Computed values

## gas-phase ion-pair formation e⁻ + GaMe(NMe2) → GaMe⁺ + NMe2⁻ + e⁻
PBE0-D3(BJ)//ωB97X-D3(BJ) results
remark: not checked against measurements
0 K thermochemical limit for the reaction: 8.86 eV

## the gas-phase dissociative ionization e⁻ + Ta(NtBu)(OH) → Ta(OH)⁺ + NtBu + 2 e⁻
B2GP-PLYP-D3(BJ)//ωB97X-D3(BJ) results
remark: not checked against measurements; a ground state's spin is unsure
0 K thermochemical limit for the reaction: 13.20 eV